Calculations on the gas-phase dissociative ionization e⁻ + Zn(CF3)2 → Zn(CF3)⁺ + CF3 + 2 e⁻ with ωB97M-V//ωB97X-D3(BJ) (remark: not checked against measurements) yield a thermochemical threshold energy at 0 K of 11.31 eV. Calculations on dissociative electron capture by gaseous Ru(C₂H₄)(CO)₄ to form the Ru(C₂H₄)(CO)₃⁻ anion and neutral CO with PBE0-D3(BJ)//ωB97X-D3(BJ) (remark: not checked against measurements) yield a thermochemical threshold energy at 0 K of -0.17 eV. Calculations on the gas-phase dissociative electron attachment e⁻ + AlMe2(OSiMe3) → AlMe(OSiMe3)⁻ + CH3 with r²SCAN-D4//ωB97X-D3(BJ) (remark: not checked against measurements) yield a thermochemical threshold energy at 0 K of 2.28 eV. Calculations on the gas-phase dissociative electron attachment e⁻ + AlH(NMe3) → AlH⁻ + NMe3 with B2GP-PLYP-D3(BJ)//ωB97X-D3(BJ) (remark: not checked against measurements) yield a thermochemical threshold energy at 0 K of 0.61 eV. With B2GP-PLYP-D3(BJ)//ωB97X-D3(BJ), we obtain for the gas-phase dissociative ionization e⁻ + ZnMe → Zn + CH3⁺ + 2 e⁻ (remark: not checked against measurements) a thermochemical threshold energy at 0 K of 10.39 eV. Calculations on the gas-phase dissociative electron attachment e⁻ + SnH2(OMe2) → SnH(OMe2)⁻ (as loosely held pieces) + H with B2GP-PLYP-D3(BJ)//ωB97X-D3(BJ) (remark: not checked against measurements) yield a thermochemical threshold energy at 0 K of 1.90 eV. With PBE0-D3(BJ)//ωB97X-D3(BJ), we obtain for the polar dissociation of an isolated GeBr₃ molecule to GeBr₂⁺ and Br⁻ by electron impact (remark: not checked against measurements) a thermochemical threshold energy at 0 K of 7.88 eV. With PBE0-D3(BJ)//ωB97X-D3(BJ), we obtain for the gas-phase dissociative ionization e⁻ + Fe(dmbd)(CO)2 → Fe(dmbd)(CO)⁺ + CO + 2 e⁻ (dmbd: 2,3-dimethylbutadiene) (remark: not checked against measurements; a ground state's spin is unsure) a thermochemical threshold energy at 0 K of 7.51 eV. Calculations on dissociative electron attachment to gas-phase SiH₂I yielding I⁻ and SiH₂ with r²SCAN-D4//ωB97X-D3(BJ) (remark: not checked against measurements) yield a thermochemical threshold energy at 0 K of -0.36 eV. With ωB97M-V//ωB97X-D3(BJ), we obtain for the gas-phase dissociative ionization e⁻ + InHMe → InH + CH3⁺ + 2 e⁻ (remark: not checked against measurements) a thermochemical threshold energy at 0 K of 10.88 eV. With r²SCAN-D4//ωB97X-D3(BJ), we obtain for the gas-phase dissociative ionization e⁻ + RuCpH(CO)2 → RuCpH(CO)⁺ + CO + 2 e⁻ (remark: not checked against measurements) a thermochemical threshold energy at 0 K of 10.00 eV. Calculations on the gas-phase ion-pair formation e⁻ + SbH2(iPr) → SbH(iPr)⁺ (rearranged) + H⁻ + e⁻ with B2GP-PLYP-D3(BJ)//ωB97X-D3(BJ) (remark: not checked against measurements) yield a thermochemical threshold energy at 0 K of 9.80 eV.